We ran HSE06 on WAl4 [#87] and found that its volume per atom is 15 Å³/atom.
We ran PET-OMat-S (machine-learned potential) on Ti3Au5 [#123] (remark: without LO-TO splitting) and found that its ω_max(Γ) is 219 1/cm.
We ran HSE06+D3(BJ) on EuOBr [#129] (uniaxial [001] strain of +1.6%) and found that its maximum spin magnetic moment on a single atom is 5.913 μ_B.
We ran AM05 on Ca2Ni2O5 [#123] (ε_biax = +2.4% in the (110) plane) and found that its density of states N(E) averaged over approximately EF ± 0.2 eV is 0.675 states/eV per atom.